Computed values

| Formula | Case | Theory | Remark | Result |
|---|---|---|---|---|
| SiO2 on Si(001) (model 2) | Si dangling bond (backed by three Si, a model of the Pb1 centre) near the interface, 1.1 Å into the Si from interface 2, total charge 0, reaction: Si• + HF → Si-F + H | HISS | one path at one site in one model; the released atom ends up bonded, not free; an end point may not be fully relaxed; not checked against measurements | ETS − EIS 1.48 eV |
| Ge3≡Ge• dangling bond near the GeO₂/Ge(001) interface | 0.9 Å into the Ge from interface 1, total charge 0, reaction: Ge-H → bare Ge + H in a nearby bond | HSE06 hybrid DFT | one path at one site in one model; not checked against measurements | ETS − EIS 2.04 eV; ETS − EFS 0.75 eV; energy difference between final and initial states, E_f − Ei 1.28 eV |